Within r²SCAN+rVV10+SOC, Zr substituting for Sc (12-fold site) in Sc3Zn9Al2 [C2/m] (1 in 6) is found to have a density of states N(E) averaged over approximately E_F ± 0.4 eV of 0.426 states/eV per atom.